Calculated properties

When KZnInCl6 (P312) is calculated with DD-r2SCANH, the calculated bandgap energy is 7.01 eV.
When Nb2MoGe2 (P4/mbm) is calculated with r²SCAN, the E_form is -0.34 eV atom⁻¹.
We ran PET-OMat-S (machine-learned potential) on LuCuAl4Ge2 (R-3m) and found that its elastic modulus C44 is 43.38 GPa, its Poisson's ratio (Hill) is 0.274, its isotropic aggregate V_P is 5.066 km s⁻¹, its polycrystalline shear wave velocity is 2.828 km s⁻¹ and its θ_D^el is 353.0 K.
We ran rVV10 on TiVS2Se2 (P-6m2) and found that its total magnetic moment per atom is 0.14 μB per atom.
When Mo3GeSi5 (I4mm) is calculated with r²SCAN, the a is 3.223 Å, the cell parameter along the c axis is 23.66 Å, the crystal density is 6.767 g/cm3, the average nearest-neighbor distance is 2.592 Å, the minimum distance from Mo to its nearest neighbors is 2.606 Å and the largest Mo–ligand distance in the first coordination shell is 2.763 Å.
We ran MACE-MPA-0 (machine-learned potential) on Ga4Al3NAs6 (R3m) and found that its compression modulus is 77 GPa.
When lithium disulfide (LiS) (P63/mmc) is calculated with PBEsol+D3(BJ), the cell volume per atom is 15.1 Å^3/atom.
We ran HSE on tantalum hemicarbide (Ta2C) (I4/mcm) and found that its E_form is -0.20 eV atom⁻¹. In experiments on Ta2C (P-3m1), the formation enthalpy is -51 kcal/mol, or -0.737 eV/atom (298 K).
We ran HSE06+BSE on C6H12N3OP (R3m) (pressure: 2 GPa) and found that its binding energy E_b of the lowest-energy direct exciton is 1.276 eV, its optical gap (lowest bright exciton) is 4.981 eV and its n(589 nm) with excitonic effects is 1.803.
We ran GGA-PBEsol on InAl5As3Bi3 (P3m1) and found that its compression modulus is 52 GPa.
We ran GGA-PBEsol on Co4RuNiAl2 (Cmmm) and found that its total magnetic moment per atom is 0.41 μB per atom.
When tetrafluorobenzene (C6H2F4) (P21/c) (pressure: 2 GPa) is calculated with DD-RSH-CAM, the calculated minimum direct energy gap is 7.435 eV.
We ran vdW-DF-C09 on arsenic dioxide (AsO2) (Pmna) (pressure: 3 GPa) and found that its density of states N(E) averaged over approximately E_F ± 0.4 eV is 0.040 states/eV per atom.
We ran PET-OMat-S (machine-learned potential) on IrNi3Ge2 (P3m1) and found that its elastic modulus C44 is 24.92 GPa, its Poisson's ratio (Hill) is 0.420, its isotropic aggregate V_P is 4.366 km s⁻¹, its polycrystalline shear wave velocity is 1.620 km s⁻¹ and its θ_D^el is 234.1 K.
We ran LDA on Hf2SnV2Se10 (P-3m1) and found that its E_form is -0.81 eV atom⁻¹.
When AlAu7 (P2/m) is calculated with GGA-PBEsol, the calculated bandgap energy is 0.00 eV.